{"formula": "amorphous SiO2 with 4.1 OH per nm²", "case": "tricarbonyl(1,3-cyclohexadiene)ruthenium adsorbed on a full inhibitor layer of bis(dimethylamino)dimethylsilane (bound by SiMe2(NMe2)2 + H* → SiC4H12N* + C2H7N; 2.1 per nm²), less one molecule per cell,, 1.45 nm² cell, gas at 10 Pa", "xc": "transition-state theory on optB88-vdW//r2SCAN+rVV10", "remark": "not checked against measurements; one patch of a glass that a learned potential made; the reference layer relaxed to a lower form; the slab has a lower form; with estimated vibrations", "log10 of the equilibrium fractional coverage by the intact molecule, ignoring reactions (250 °C)": -6.0}